CrIr3 (space group Pm-3m), at 300 K
functional: r²SCAN
median phonon mean free path for heat conduction: 26 nm
κ-weighted median phonon speed: 2.2 km/s
median heat-carrier lifetime: 14 ps

CaZnO2 (space group Pna21), at 300 K
functional: r²SCAN
median phonon mean free path for heat conduction: 16 nm
κ-weighted median phonon speed: 2.8 km/s
median heat-carrier lifetime: 5.9 ps

chalcopyrite ZnGeP2, evaluated at temperature T = 600 K
functional: r²SCAN
median phonon mean free path for heat conduction: 210 nm
κ-weighted median phonon speed: 3.3 km/s
median heat-carrier lifetime: 51 ps

stranskiite (CuZn2As2O8), evaluated at temperature T = 600 K
functional: r²SCAN
median phonon mean free path for heat conduction: 15 nm
κ-weighted median phonon speed: 2.7 km/s
median heat-carrier lifetime: 4.8 ps

GaBaF5 (space group P2_12_12_1, orthorhombic), evaluated at temperature T = 300 K
functional: r²SCAN
median phonon mean free path for heat conduction: 9.5 nm
κ-weighted median phonon speed: 2.1 km/s
median heat-carrier lifetime: 4.0 ps

Sn2TiCa2O8 (space group C2/m, monoclinic), evaluated at temperature T = 600 K
functional: r²SCAN
median phonon mean free path for heat conduction: 23 nm
κ-weighted median phonon speed: 3.3 km/s
median heat-carrier lifetime: 6.4 ps

LaSF (space group P6_3/mmc, hexagonal), evaluated at temperature T = 600 K
functional: r²SCAN
median phonon mean free path for heat conduction: 4.9 nm
κ-weighted median phonon speed: 2.6 km/s
median heat-carrier lifetime: 2.0 ps

PbFCl-type CaHCl (space group P4/nmm, tetragonal), evaluated at temperature T = 600 K
functional: r²SCAN
median phonon mean free path for heat conduction: 3.1 nm
κ-weighted median phonon speed: 2.9 km/s
median heat-carrier lifetime: 1.1 ps

RhPS4 (space group P-1, triclinic), evaluated at temperature T = 300 K
functional: r2SCAN+rVV10
median phonon mean free path for heat conduction: 50 nm
κ-weighted median phonon speed: 3.4 km/s
median heat-carrier lifetime: 12 ps

rhombohedral perovskite GaLaO3, evaluated at temperature T = 300 K
functional: r²SCAN
median phonon mean free path for heat conduction: 2.6 nm
κ-weighted median phonon speed: 2.7 km/s
median heat-carrier lifetime: 1.3 ps

ilmenite NaSbO3 (space group R-3, rhombohedral), evaluated at temperature T = 300 K
functional: r²SCAN
median phonon mean free path for heat conduction: 40 nm
κ-weighted median phonon speed: 3.3 km/s
median heat-carrier lifetime: 12 ps

MgSnSb2 (space group I-42d), at 300 K
functional: r2SCAN+rVV10
median phonon mean free path for heat conduction: 340 nm
κ-weighted median phonon speed: 1.8 km/s
median heat-carrier lifetime: 150 ps

langasite-type Ga2Ba3Ge4O14, evaluated at temperature T = 600 K
functional: r²SCAN
median phonon mean free path for heat conduction: 28 nm
κ-weighted median phonon speed: 2.8 km/s
median heat-carrier lifetime: 6.9 ps

InNaSi2O6 pyroxene, evaluated at temperature T = 300 K
functional: r²SCAN
median phonon mean free path for heat conduction: 16 nm
κ-weighted median phonon speed: 3.5 km/s
median heat-carrier lifetime: 4.8 ps

ZnMg3O4 (space group Pm-3m, cubic), evaluated at temperature T = 600 K
functional: r²SCAN
median phonon mean free path for heat conduction: 49 nm
κ-weighted median phonon speed: 5.3 km/s
median heat-carrier lifetime: 6.6 ps

SrMo2O2(P2O7)2 (space group P21/c), at 300 K
functional: r2SCAN+U
median phonon mean free path for heat conduction: 10 nm
κ-weighted median phonon speed: 2.7 km/s
median heat-carrier lifetime: 4.0 ps

TaFe2Te3 (space group P2_1/m, monoclinic), evaluated at temperature T = 300 K
functional: r2SCAN+rVV10
median phonon mean free path for heat conduction: 46 nm
κ-weighted median phonon speed: 1.6 km/s
median heat-carrier lifetime: 26 ps

TiScSbO6 (space group P-31c, trigonal), evaluated at temperature T = 600 K
functional: r²SCAN
median phonon mean free path for heat conduction: 19 nm
κ-weighted median phonon speed: 3.7 km/s
median heat-carrier lifetime: 4.3 ps

TmCrTeO6 (space group P-31c), at 300 K
functional: r2SCAN+U
median phonon mean free path for heat conduction: 66 nm
κ-weighted median phonon speed: 3.0 km/s
median heat-carrier lifetime: 20 ps

Y2O5C (space group Cmcm, orthorhombic), evaluated at temperature T = 300 K
functional: r²SCAN
median phonon mean free path for heat conduction: 22 nm
κ-weighted median phonon speed: 3.4 km/s
median heat-carrier lifetime: 5.3 ps

SnIn2ZnO6 (space group R3, rhombohedral), evaluated at temperature T = 600 K
functional: r²SCAN
median phonon mean free path for heat conduction: 25 nm
κ-weighted median phonon speed: 2.9 km/s
median heat-carrier lifetime: 6.7 ps

marcasite-type OsP2, evaluated at temperature T = 300 K
functional: r²SCAN
median phonon mean free path for heat conduction: 170 nm
κ-weighted median phonon speed: 3.7 km/s
median heat-carrier lifetime: 42 ps

SrHCl (space group P4/nmm), at 600 K
functional: r²SCAN
median phonon mean free path for heat conduction: 5.4 nm
κ-weighted median phonon speed: 2.3 km/s
median heat-carrier lifetime: 2.3 ps

InNaO2 (space group R-3m, rhombohedral), evaluated at temperature T = 300 K
functional: r²SCAN
median phonon mean free path for heat conduction: 30 nm
κ-weighted median phonon speed: 3.3 km/s
median heat-carrier lifetime: 8.0 ps